rhombohedral Ba₃(AsO₄)₂ (R-3m) | DFT (r2SCAN) | calculated density: 5.57 g cm⁻³ | cohesive energy (E_coh): 5.18 eV atom⁻¹ [experiment: density = 5.6 g/cm³ (trigonal)]
monoclinic cesium vanadium tungsten oxide CsVWO₆ (Cm) | DFT (r2SCAN) | calculated density: 5.36 g cm⁻³ | energy relative to competing phases: 57 meV atom⁻¹ | cohesive energy (E_coh): 5.79 eV atom⁻¹
rhombohedral scandium gallium sulfide ScGaS₂ (R-3m) | DFT (r2SCAN) | calculated density: 3.54 g cm⁻³ | energy relative to competing phases: 159 meV atom⁻¹ | cohesive energy (E_coh): 4.60 eV atom⁻¹
orthorhombic intermetallic Ag₃Ga (Pmmn) | DFT (r2SCAN) | calculated density: 9.66 g cm⁻³ | energy relative to competing phases: 24 meV atom⁻¹ | cohesive energy (E_coh): 2.85 eV atom⁻¹ | density of states at the Fermi level: 0.31 per eV per atom